1. Cu(111) (clean surface), surface Cu atom (bonded to 9 Cu, and to C of the adsorbate; 0.1 Å above the adsorbate-free surface's top heavy atom; one of 3 alike) beside reacted ZnMe2 (split into CH3Zn (on Cu) and CH3 (on Cu)), coverage = 1.14/nm2: RPBE ΔSCF on r²SCAN+rVV10 geometries (remark: its lab check passed, but had no case like this; other products may be lower) Cu 2p3/2 BE (vs. E_F, one-point calibration to experiment) 932.64 eV, XPS chemical shift of Cu 2p3/2 from the substrate component -0.17 eV